Calculated properties

tetragonal In2BaSe (space group P4/mmm); r2SCAN+rVV10, from the optical spectrum; ħω_p (Drude) 4.70 eV
tetragonal BaRbOF (space group P4/mmm); r2SCAN+rVV10; theoretical E_g 2.83 eV
cubic BeNiCoB (space group F-43m); a learned potential, which relaxed it where DFT didn't; MLIP-relaxed volume 7.99 Å³/atom; formation energy from geometry optimization with a machine learning interatomic potential alone -0.281 eV atom⁻¹; distance to the convex hull for the structure optimised solely with a machine-learnt potential 130 meV atom⁻¹
monoclinic CuTe2I (space group P21/c); r2SCAN+rVV10, averaged at 300 K; average hole effective mass 2.90 m_0